| Compound | Symmetry | Case | Theory | Remark | Result |
|---|---|---|---|---|---|
| the aqueous cleavage of the Si-O bond of Si(OSiH3)F2-OSiH3 (a cluster model of SiO2) by acid hydrolysis with H3O⁺ | - | 3 further explicit waters, etchant at 1 mol/L, associative path | ωB97M-V/SMD//B3LYP-D4 | this method missed its lab check; probably too high, as the hydronium must stay beside the bond | electronic energy of the third saddle point (H transfer) relative to the separated-reactant limit 6.4 kJ/mol; electronic energy ΔE of the fourth reaction intermediate (adduct) referenced to infinitely separated reactants -4.9 kJ/mol; electronic energy of the fifth intermediate (adduct) relative to the separated reactants -7.1 kJ/mol; electronic energy of TS4 (Si–O bond cleavage) relative to the separated reactants 1.2 kJ/mol; electronic energy of the product complex relative to the isolated reactants -16.1 kJ/mol |
| zinc-blende GaAs | F-43m | B on As's site, in its lowest form at each charge | DD-r2SCAN | - | charge-state transition level (2-/0) referenced to the VBM 0.15 eV; pressure coefficient of ε(0/-2) − EV 2 meV/GPa; d(EC − ET)/dp, 0/-2 level 111 meV/GPa |
| clean GaN(10-10) slab | - | C atom (bonded to 2 O and C, and to N of the surface) of intact adsorbed acetic acid, adsorbed at an areal density of 1.01/nm² | r2SCAN ΔSCF on r2SCAN+rVV10 geometries | its lab check passed, but had no case like this; at best metastable, as a reacted form is lower | BE(C 1s) relative to E_vac of the surface prior to adsorption (single-line experimental calibration) 292.63 eV |
| ferroelectric LiNbO3 | R3c | interstitial Al | HSE | a lower state may be missing; the guest may have taken a host atom's site; this method missed its lab check on levels | 300 K emission peak width (FWHM) for capture of a VBM hole by the +2 charge state 0.61 eV |